DFT results

formula, case, functional, remark, result
CHOH adsorbed on Ni-terminated δ-Ni2Si(100) (axes b < a < c), -, RPBE//rev-vdW-DF2, the same calculation in rev-vdW-DF2 missed its lab check, "formation energy referenced to gas-phase CH4, H2O and H2 2.21 eV"
O on an outer site of N in free-standing monolayer WSi2N4, -, dielectric-dependent range-separated hybrid r²SCAN, such values missed their lab check, (1+/1-) CTL above the VBM 2.33 eV; (1+/1-) CTL below the CBM 0.93 eV; (+1/-1) transition level referenced to vacuum -3.46 eV
gaseous NbF5(CO), name: carbonylpentafluoroniobium, ωB97X-D3(BJ), -, maximum F–Nb–F valence angle 157 degrees
aqueous [Zn(CH2N5)(OH)(H2O)2] complex, "distorted tetrahedral, singlet, ligand bound by 1 ring N; ligand, in any protonation state: 5-aminotetrazolate", ωB97M-V/SMD//B3LYP-D4 with no outer waters, -, HOMO energy -9.357 eV; LUMO eigenvalue (state may have diffuse character) 0.540 eV; solvation energy ΔE_solv in implicit solvent -220.4 kJ/mol; electric dipole moment (μ) 20.31 D
one Mo atom on free-standing graphene with a divacancy, -, RPBE on r²SCAN+rVV10 geometries, not checked against measurements; leaving the opening costs more, cross-layer diffusion barrier starting at the landing site 1.86 eV
[TiO(C2H4NO2)(OH)3(H2O)]²⁻ dissolved in water, "distorted octahedral, singlet, ligand bound by 1 amine N; ligand, in any protonation state: glycinate", ωB97M-V/SMD//B3LYP-D4 with no outer waters, -, HOMO energy -9.709 eV; LUMO eigenvalue (state may have diffuse character) 0.899 eV; solvation energy ΔE_solv in implicit solvent -867.1 kJ/mol; μ about the COM 4.55 D
(2×1)-reconstructed Si(100) carrying one H on every dimer atom, "etch step (*Si)2Si(OH)2 + H2O(g) + H2O(g) → (*Si)Si(OH)3 + *SiH + H2O(g) (H2O breaking the Si-Si back bond, with a second H2O as the proton's relay; once the site has reacted with 1 H2O), A = 1.18 nm² per surface cell", HSE06-D3(BJ)//r²SCAN+rVV10 with a ωB97M-V cluster correction, r2SCAN+rVV10 missed its lab check on barriers, "intrinsic activation energy (relative to the adsorbed reactant) 1.45 eV; transition state energy with respect to the separated reactants 0.47 eV; E_a,rev (from the adsorbed products) 1.68 eV"
a-HfO2 with a surface OH coverage of 6.7 per nm², "reaction Hf(NEtMe)4 → HfC12H32N4(H)* (in which the surface's O-H bond parts, with what it took from the surface in brackets; Hf(NEtMe)4 = tetrakis(ethylmethylamido)hafnium) at a full inhibitor layer of acetic acid (bound by AcOH + OH* → C2H3O2* + H2O; 6.7 per nm²), less one molecule per cell,, surface cell area 1.19 nm², p = 10 Pa", transition-state theory on HSE06-D3(BJ)//r²SCAN+rVV10, "not checked against measurements; crowded by its periodic images; one patch of a glass that a learned potential made; the product can fall back, so it assumes a further step that takes 1 s; with estimated vibrations", "common logarithm of the net per-site reaction rate in s⁻¹ at 150 °C, competition from other reactions ignored -8.3; common logarithm of the net per-site reaction rate in s⁻¹ at 250 °C, competition from other reactions ignored -8.0; common logarithm of the net per-site reaction rate in s⁻¹ at 350 °C, competition from other reactions ignored -8.2"
a-Hf0.5Zr0.5O2/a-SiO2 stack, Hf atom (bonded to 6 O at 2.01 to 2.40 Å; 5.9 Å into the amorphous Hf0.5Zr0.5O2 from the interface) in a stack, PBEsol ΔSCF on HSE06 geometries, atoms' shifts narrowly missed their lab check; one small model of the interface; the frozen core made Hf's shifts 21% too large in test molecules, hafnium 4f binding energy minus its average over the interior of the amorphous Hf0.5Zr0.5O2 layer -0.21 eV; initial-state (IS) term of the Hf 4f core-level shift (CLS) with the mean line inside the amorphous Hf0.5Zr0.5O2 taken as zero -0.21 eV; Hf 4f final-state shift vs. the mean BE inside the a-Hf0.5Zr0.5O2 layer 0.00 eV
amorphous indium zinc oxide with an atomic In:Zn ratio of 1:5, "O atom (bonded to 2 In and 2 Zn at 1.95 to 2.30 Å), melt-quench model no. 1, without defects", LAK on r²SCAN geometries, such values missed their lab check; a learned potential made the glass, ¹⁷O quadrupole coupling C_Q (eQV_zz/h) 2.46 MHz
(CH3)2NNH2 adsorbed on Ru(0001) precovered with 1.3 dmbd per nm², "1.59 nm² cell, dmbd: 2,3-dimethylbutadiene", rev-vdW-DF2, this method missed its lab check on clean surfaces; the clean surface's cell may differ in width, ΔE_ads relative to the clean surface (positive = weaker adsorption) 0.34 eV
"fluorine incorporated in place of oxygen in an amorphous oxide of In, Ga and Zn in the atomic ratio 3:2:1", "O site, d(In–O) = 2.08, 2.13, 2.27 Å in the defect-free cell", DD-PBE0, a learned potential made the glass; not checked against measurements; one site in one model, (1+/1-) CTL below the CBM -0.10 eV